{"compound": "tetragonal AgGaSiSe4", "space_group": "I-4", "system": "evaluated at temperature T = 300 K", "method": "r2SCAN+rVV10", "phonon frequency at 50% of cumulative κ_lat (grain size 100 nm) [cm^-1]": 35, "phonon frequency at 90% of cumulative κ_lat (grain size 100 nm) [cm^-1]": 110}